DFT results

formula; space group; case; method; remark; result; observed
orthorhombic sodium lithium thallium iodide (Na2LiTlI4); Cmmm, orthorhombic; +1% biaxial strain in the (010) plane; r²SCAN; without LO-TO splitting; highest phonon wavenumber at q = 0 (without LO–TO splitting) 183 1/cm; -
tetragonal rubidium cesium niobium oxide (RbCs2NbO4); I-42m, tetragonal; -; SevenNet-0 (machine-learned potential); -; lowest zone-center optical phonon frequency (negative if imaginary) 37.67 1/cm; -
orthorhombic ordered Cd0.5Mg0.5S0.75Se0.25; Pmm2, orthorhombic; at 2 GPa; r²SCAN; -; static k value 7.4; -
Na2BaSnCl6; R3; -; GGA-PBEsol; -; static k value 10.0; -
cubic Y-Ir-Rh compound Y2IrRh; Fm-3m, cubic; -; rMS-RPBEl; -; cell volume per atom 20.0 Å³/atom; -
cubic Li3SO4F; P-43m, cubic; -; HSE; -; computed energy gap 8.40 eV; -
InGa5N5As; P3m1; -; r²SCAN; -; formation energy -0.31 eV atom⁻¹; -
Pt5Rh; P4/mmm; -; r²SCAN; -; intrinsic resistivity at 300 K 13.8 μΩ-cm; -
tetragonal ordered Zr2.5Ti0.5ZnIn2; I4/mmm, tetragonal; -; r²SCAN; -; formation energy -0.35 eV atom⁻¹; -
cubic Sr-Pd-Cu compound SrPdCu4; F-43m, cubic; -; GGA-PBEsol; -; "N(E) within ~0.2 eV of EF 0.226 states/eV per atom; VRH shear modulus G 36.15 GPa; Hill-averaged Young's modulus 97.33 GPa; elastic constant C11 149.6 GPa; elastic constant C12 83.60 GPa; elastic constant C44 38.40 GPa"; -
orthorhombic ordered Ta0.5Nb0.5N; Pmma, orthorhombic; -; r²SCAN; -; intrinsic resistivity at 300 K 24.0 μΩ-cm; -
Ti2CGe MAX phase; -; +1% biaxial strain in the (10-10) plane; r²SCAN; -; "lattice constant c 13.02 Å; density 5.555 g/cm^3; avg. NN distance rNN 2.276 Å; min. C–1NN distance 2.118 Å; largest C–ligand distance in the first coordination shell 2.133 Å; lattice strain perpendicular to the (10-10) planes -0.589 %"; "unstrained Ti2CGe (H-phase, hexagonal, P63/mmc): density = 5.64 g/cm³ (X-ray); unstrained Ti2CGe (P63/mmc): a = 3.078, c = 12.934 Å (298 K)"
trigonal SnAs4Se7; P-3m1, trigonal; -; r²SCAN+rVV10; -; cell volume per atom 23.6 Å³/atom; -
tetragonal Ir-Cu compound Ir4Cu; I4/m, tetragonal; -; LDA; -; cell volume per atom 13.4 Å³/atom; -
Ti2CuSn; P4/mmm; -; SevenNet-l3i5 (machine-learned potential); -; cell volume per atom 16.6 Å³/atom; -
orthorhombic ordered Ga0.2Sc0.8N; Imm2, orthorhombic; -; mBEEF; doubtful; electron effective mass 0.99 mₑ; -